Calculated properties

GGA-PBEsol gives ScCuGe (space group P-62m) a mean density of states in a window of roughly ±0.2 eV centred on E$_{F}$ of 0.172 states/eV per atom.

HSE predicts that monoclinic Ba$_{2}$Ca$_{3}$Ag$_{2}$ (space group C2/m) has a mean density of states in a window of roughly ±0.2 eV centred on E$_{F}$ of 0.725 states/eV per atom.

HISS predicts that an orthorhombic Sc$_{6}$Zn$_{5}$Si(010) slab (space group Cmmm) (7.0 Å thick) has a mean density of states in a window of roughly ±0.2 eV centred on E$_{F}$ of 0.615 states/eV per atom.

rev-vdW-DF2 predicts that a thin (111)-oriented layer of La$_{6}$CSb$_{2}$ (~12 Å thick, indexed on the ordered crystal's axes, outermost La replaced by Y) has a mean density of states in a window of roughly ±0.2 eV centred on E$_{F}$ of 1.038 states/eV per atom.

GGA-PBEsol predicts that a tetragonal Ir$_{5}$Rh$_{4}$(001) slab (space group I4/mmm) (7.6 Å thick) has a mean density of states in a window of roughly ±0.2 eV centred on E$_{F}$ of 1.537 states/eV per atom.

r²SCAN+D3(BJ) predicts that a tetragonal IrPd$_{2}$Zn$_{5}$(100) slab (space group I4/mmm) (5.8 Å thick) (remark: doubtful) has a mean density of states in a window of roughly ±0.2 eV centred on E$_{F}$ of 0.336 states/eV per atom.

HSE gives a rhombohedral V$_{2}$AlN(11$\bar{2}$0) slab (space group R$\bar{3}$m) (5.7 Å thick) a mean density of states in a window of roughly ±0.2 eV centred on E$_{F}$ of 0.495 states/eV per atom.

optPBE-vdW predicts that an orthorhombic Mg$_{5}$Pt$_{6}$In(001) slab (space group Immm) (18.8 Å thick) has a mean density of states in a window of roughly ±0.2 eV centred on E$_{F}$ of 0.334 states/eV per atom.

r²SCAN predicts that a tetragonal La$_{8}$Zn(110) slab (space group I4/mmm) (22.6 Å thick) has a mean density of states in a window of roughly ±0.2 eV centred on E$_{F}$ of 1.314 states/eV per atom.

HSE gives a thin (11$\bar{2}$0)-oriented layer of CoNiCu$_{3}$ (thickness t ≈ 7 Å) a mean density of states in a window of roughly ±0.2 eV centred on E$_{F}$ of 0.312 states/eV per atom, a spin polarisation near the Fermi level of -2.52 % and a max. atomic spin moment m$_{s}$ of 2.088 μ_B.

HSE gives a thin (0001)-oriented layer of Ta$_{5}$Mo$_{2}$ (thickness ≈ 13 Å, indexed as {111} in the underlying cubic cell, V substituted for the outermost Ta) a mean density of states in a window of roughly ±0.2 eV centred on E$_{F}$ of 0.677 states/eV per atom, a spin polarisation near the Fermi level of 17.79 % and a max. atomic spin moment m$_{s}$ of 2.355 μ_B.

LDA gives tetragonal Ti$_{4}$CuGa$_{5}$ (space group P4/m) a mean density of states in a window of roughly ±0.2 eV centred on E$_{F}$ of 0.638 states/eV per atom.

MS1 gives Ta2MoS5Se (space group Cm) a mean density of states in a window of roughly ±0.2 eV centred on E$_{F}$ of 0.578 states/eV per atom.

GGA-PBEsol predicts that the (10-10) surface of K2NbCl6 (space group P-3m1) (11.9 Å film) has a mean density of states in a window of roughly ±0.2 eV centred on E$_{F}$ of 1.122 states/eV per atom.

r²SCAN+SOC gives the (101) surface of Hf2TiRh3 (space group P4/mmm) (8.8 Å film) a mean density of states in a window of roughly ±0.2 eV centred on E$_{F}$ of 0.841 states/eV per atom.

r²SCAN predicts that the (10-10) surface of SrMg2Ag2Sn2 (space group R-3m) (4.1 Å film) (remark: doubtful) has a mean density of states in a window of roughly ±0.2 eV centred on E$_{F}$ of 0.352 states/eV per atom.

r²SCAN predicts that a tetragonal YScAg$_{4}$(110) slab (space group P4/mmm) (10.1 Å thick) has a mean density of states in a window of roughly ±0.2 eV centred on E$_{F}$ of 0.579 states/eV per atom.

LDA predicts that Ag4ZnIn2 (space group C2/m) has a mean density of states in a window of roughly ±0.2 eV centred on E$_{F}$ of 0.307 states/eV per atom.

GGA-PBEsol gives Ca2AlSi (space group Amm2) a mean density of states in a window of roughly ±0.2 eV centred on E$_{F}$ of 0.372 states/eV per atom, a mean Fermi speed of 3.879 10⁵ m/s, a G$_{Hill}$ of 33.63 GPa, a Young's modulus (Voigt–Reuss–Hill average) of 81.36 GPa, a ν$_{H}$ of 0.209 and a longitudinal acoustic velocity (polycrystalline average) of 6.414 km/s.

r²SCAN gives tetragonal BaAu$_{2}$GaSi (space group P4/nmm) a mean density of states in a window of roughly ±0.2 eV centred on E$_{F}$ of 0.419 states/eV per atom.

r²SCAN predicts that an orthorhombic BaIn(001) slab (space group Cmcm) (5.5 Å thick) has a mean density of states in a window of roughly ±0.2 eV centred on E$_{F}$ of 1.041 states/eV per atom.

r²SCAN predicts that the (10-10) surface of SrMgAl4 (space group P6/mmm) (4.0 Å film) (remark: doubtful) has a mean density of states in a window of roughly ±0.2 eV centred on E$_{F}$ of 0.375 states/eV per atom.

AM05 gives an orthorhombic W$_{2}$MoCo$_{3}$(110) slab (space group Pmm2) (6.4 Å thick) a mean density of states in a window of roughly ±0.2 eV centred on E$_{F}$ of 1.301 states/eV per atom.

r²SCAN gives a tetragonal MgScZr$_{2}$(110) slab (space group P4mm) (8.9 Å thick) a mean density of states in a window of roughly ±0.2 eV centred on E$_{F}$ of 1.397 states/eV per atom.